First-principles data

Ag2BeSnS4 (No. 82), antisite Be on the Sn sublattice
functional: r2SCAN with HSE06 band edges
remark: further charges may be stable
no. of unpaired e⁻ (charge 0): 2
no. of unpaired e⁻ (charge -2): 0.00

rock-salt rubidium hydride (No. 225), vacant H site
functional: r2SCAN+rVV10 with HSE06 band edges
no. of unpaired e⁻ (charge +1): 0.00
no. of unpaired e⁻ (charge 0): 1

BaAg2GeSe4 (No. 23), Ge-site Cr
functional: r2SCAN+rVV10 with HSE06 band edges
no. of unpaired e⁻ (charge 0): 2
no. of unpaired e⁻ (charge -1): 3
no. of unpaired e⁻ (charge -2): 4

PdGeO4 (C2/m), interstitial Pd
functional: r2SCAN+rVV10 with HSE06 band edges
remark: further charges may be stable
no. of unpaired e⁻ (charge +4): 0.00
no. of unpaired e⁻ (charge +3): 1
no. of unpaired e⁻ (charge +2): 2
no. of unpaired e⁻ (charge +1): 1

Cd3SiO5 (P4/nmm), O vacancy, site 2c at 0.25 0.25 0.89
functional: r2SCAN with HSE06 band edges
remark: further charges may be stable
no. of unpaired e⁻ (charge +2): 0.00
no. of unpaired e⁻ (charge +1): 1
no. of unpaired e⁻ (charge 0): 0.00

LuNbO4 (lutetium niobate) (No. 13), native Nb interstitial
functional: r2SCAN with HSE06 band edges
no. of unpaired e⁻ (charge -1): 0.00

antifluorite K2PtCl6 (Fm-3m), interstitial Li
functional: r2SCAN+rVV10 with HSE06 band edges
remark: further charges may be stable
no. of unpaired e⁻ (charge +1): 0.00
no. of unpaired e⁻ (charge 0): 1

24R-silicon carbide (No. 160), Si-site Al, Wyckoff site 3a, x = 0, y = 0, z = 0.71
functional: r2SCAN with HSE06 band edges
remark: further charges may be stable
no. of unpaired e⁻ (charge 0): 1
no. of unpaired e⁻ (charge -1): 0.00